Simulation summary

Task: estimate the HSE06 on r2SCAN+rVV10 geometries result for a free-standing (001) film of 5 cation layers cut from anatase (I41/amd) TiO2 (bare) (remark: not checked against measurements; the k-mesh can miss a band edge).
Answer: ionization energy averaged over both surfaces 7.45 eV, mean electron affinity of the two faces 4.10 eV and theoretical energy gap (counting any surface states) 3.35 eV

Task: estimate the r²SCAN result for the Si$_{\mathrm{La}}$–H$_{\mathrm{i}}$ pair in hexagonal La$_2$O$_3$ (P$\bar{3}$m1, trigonal) (in its lowest form at each charge) (remark: not checked against measurements).
Answer: (0/2-) defect level above the top of the valence band 4.03 eV, pressure coefficient of the (0/-2) charge transition level with respect to the valence band edge 25 meV/GPa and pressure coefficient of the (0/-2) transition level relative to the conduction band, as depth below the CBM -23 meV/GPa

Task: estimate the r2SCAN on r2SCAN+rVV10 geometries result for a surface O atom (bonded to Si, and to Hf of the adsorbate; 0.2 Å below the adsorbate-free surface's top heavy atom) beside the adsorbed product of the step O-H* + HfCp(NMe2)3 → O-Hf(C5H5)(NMe2)2* + HNMe2 on α-cristobalite SiO$_2$ (101) with silanol number α$_{OH}$ = 4.9 nm⁻² (single silanols) (coverage 0.61 per nm²) (remark: the product may have lower forms).
Answer: Bader charge on O in the ground state -1.48 e and Bader charge of O with the core hole (hole charge included) -0.84 e

Q: What does B2GP-PLYP-D3(BJ)//ωB97X-D3(BJ) give for the polar dissociation of an isolated SiO(OH)$_2$ molecule to Si(OH)$_2$⁺ and O⁻ by electron impact (remark: not checked against measurements)?
A: The thermodynamic threshold (T = 0 K) is 13.34 eV.

Task: estimate the scalar-relativistic r2SCAN result for a neutral Ge atom interacting with a neutral Bi atom in vacuum (lowest electronic state found, the interaction energy over the bare nuclei's repulsion) (remark: not checked against measurements; lacks spin-orbit coupling, which matters here).
Answer: screening function at an interatomic distance of 1.8 Å 0.000204, screening function at an interatomic distance of 2 Å -5.91e-06 and screening function at an interatomic distance of 2.2 Å -0.000104

Q: What does r2SCAN+rVV10 give for hydroxylated α-Al$_2$O$_3$(0001) with 15.3 bridge-bonded OH per nm², after HF adsorption of 5.8 per nm² (1.37 nm² cell) (remark: a rebuilt layer, which a real surface needn't reach; from a provisional projection)?
A: The average ICOHP of the F-Al bonds for added F coordinated to 2 Al is -4.95 eV and the mean F-Al bond order (ICOBI) for added F bonded to 2 Al is 0.34.

Task: estimate the r²SCAN result for Al-terminated θ-CuAl2(110) under a thin melt-quenched Al2O3 layer (layer of 49 atoms per nm², mean of 2 samples, cut with its top layer 1.35 Å above the next (Al) layer, termination variant 1, 163 Å² surface cell) (remark: a learned potential made the layer).
Answer: ⟨d(Al–Al)⟩ for adsorbate–substrate bonds 2.76 Å and mean Al–O bond distance across the interface between added atoms and substrate 1.85 Å

Q: What does r2SCAN+rVV10 give for Mo(CO)6 adsorbed on amorphous Si$_3$N$_4$ surface with 4.3 F atoms and 4.3 NH groups per nm² (1.16 nm² cell) (remark: one patch of a glass that a learned potential made; the slab has a lower form)?
A: The closest O···H contact, O of the molecule to H of the surface is 2.29 Å and the net charge of the adsorbed molecule by Bader charge analysis is -0.01 e.

Task: estimate the r2SCAN+rVV10 result for beryllium-doped ZrO$_2$ in the polar Pca2_1 phase, Be on 6.25% of cation sites with compensating V_O on 3.12% of O sites (stress-free, one quasi-random Zr30Be2O62 cell) (remark: not checked against measurements).
Answer: cell length a 5.265 Å, lattice constant b 5.057 Å and lattice parameter c 5.096 Å

Q: What does ωB97M-V//ωB97X-D3(BJ) give for the gas-phase dissociation SiMeCl⁺ → SiMe + Cl⁺ (remark: not checked against measurements)?
A: The D(0 K) is 9.06 eV.

Q: What does HSE06 on r2SCAN geometries give for Si$_3$Ge (P-4m2) doped with 3.8×10²⁰ cm⁻³ phosphorus (3.12% of the Ge sites) (ordered alloy, periodic array of neutral dopants, at the undoped r2SCAN lattice, no spin-orbit coupling) (remark: not checked against measurements)?
A: The E$_V$(doped) − E$_V$(undoped) with the host cores aligned is -0.026 eV, the spectral weight retained by the valence band edge is 98 %, the phosphorus character of the valence band edge is 0.5 %, the CBM shift upon doping, with host-core alignment is -0.082 eV, the conduction-band-edge spectral weight after doping is 95 % and the P character at the bottom of the conduction band is 4.6 %.

Q: What does transition-state theory on r2SCAN+rVV10 give for the reaction RuO4 → RuO4* (between the inhibitors) at a full inhibitor layer of trichloro(propyl)silane (bound by Si(nPr)Cl3 → SiC3H7Cl2* + Cl*; 2.0 per nm²) on clean Cu(111) surface (1.48 nm² cell, gas at 10 Pa) (remark: not checked against measurements; from a constrained structure, not a true saddle; the inhibitors move aside, over an unknown barrier; the top may be a constrained point on the way into the layer; with estimated vibrations)?
A: The log10 of the pre-exponential factor for the reaction from the adsorbed state in s⁻¹ at 250 °C is 12.1 and the log10 of the rate constant from the adsorbed state in s⁻¹ at 250 °C is 9.2.